DFT results

Cu5AgSi (space group P4/mmm) was studied in PET-OMat-S (machine-learned potential), where its frequency of the lowest Γ-point optical mode (negative values denote imaginary frequencies) equals 82.11 cm⁻¹. Within DFT (LDA), Cd3Zn3Te5Se (space group Cm) (remark: doubtful: it includes the strain energy of another functional's geometry) is found to have a formation energy of -0.27 eV atom⁻¹. Within DFT-r2SCAN, Sc3AuGa2AlGe2 (space group Amm2) is found to have a ρ(300 K) of 90.4 μΩ-cm. Sc2InGaN4 (space group P2/m) (+0.8% biaxial strain in the (001) plane) was studied in PBEsol on HSE06 bands + spin-orbit coupling, where its isotropic average of the electron mobility at room temperature equals 132.6 cm²/(V s), its electron mobility (strain-plane average, 300 K) equals 148.5 cm²/(V s), its cross-plane electron mobility (normal to the strained plane, 300 K) equals 100.7 cm²/(V s), its hole mobility at room temperature averaged over x, y and z equals 90.08 cm²/(V s), its average hole drift mobility in the plane of strain at room temperature equals 72.92 cm²/(V s) and its 300 K hole mobility in the direction normal to the strained plane equals 124.4 cm²/(V s). MgHg3S3Se (space group R3m) (using the CdHg3S3Se cell parameters) was studied in DFT-HSE06, where its calculated Eg^dir equals 0.464 eV. Within PET-OMAD-S (machine-learned potential), Ti4C2AsP (space group P-6m2) is found to have a frequency of the lowest Γ-point optical mode (negative values denote imaginary frequencies) of 141.6 cm⁻¹. Within DFT-PBEsol, Mg2Rh3In (space group Cmmm) is found to have a frequency of the lowest Γ-point optical mode (negative values denote imaginary frequencies) of 79.41 cm⁻¹. IrSnSe (space group P21/c) was studied in DFT-r2SCAN, where its calculated band gap equals 0.55 eV. TiRhGa (space group P63/mmc) was studied in DFT-r2SCAN, where its ρph(300 K) in the ab plane equals 28.95 μΩ-cm, its phonon-limited electrical resistivity ρc at room temperature equals 20.83 μΩ-cm, its EPC constant λ equals 0.513 and its mean free path of electrons at room temperature equals 4.524 nm. Within DFT-r2SCAN, Sn5SiP6 (space group Cm) (remark: doubtful: it includes the strain energy of another functional's geometry) is found to have a formation energy of 0.02 eV atom⁻¹. Si4GeC3 (space group P-43m) (ε_biax = -1.6% in the (001) plane) was studied in DFT-r2SCAN, where its frequency of the lowest Γ-point optical mode (negative values denote imaginary frequencies) equals 214.5 cm⁻¹. B7P3As2Sb2 (space group R3m) was studied in B3LYP, where its calculated band gap equals 1.47 eV.